DFT-r2SCAN predicts that K₃(B₁₂H₁₂)I in R-3m, no. 166 has a distance to the convex hull of 6 meV atom⁻¹, an atomisation energy per atom of 4.29 eV atom⁻¹, a density ρ of 1.91 g/cc and a formation energy per atom including spin-orbit coupling of -0.495 eV atom⁻¹.
r2SCAN+rVV10 predicts that MnGaSe₃ in C2/m, no. 12 has a distance to the convex hull of 90 meV atom⁻¹, an atomisation energy per atom of 3.57 eV atom⁻¹ and a density ρ of 5.01 g/cc.